DFT results

α-cristobalite SiO₂(101) with a single-silanol density of 4.9 nm⁻², band of the twist of CH2 bonded to C and N (one mode per cell) at the reacting site before the step O-Hf(NEtMe)(OH)2* + H2O → O-Hf(OH)3* + HNEtMe (earlier: Hf(NEtMe)4 binds at O-H and loses NEtMe as HNEtMe, then H2O replaces the grafted group's NEtMe with OH, releasing HNEtMe (twice)), 1.6 nm² cell by DFT-PBEsol (remark: not checked against measurements; rough, from few k-points) -> in-plane infrared intensity I_x + I_y per cell 7.7 km/mol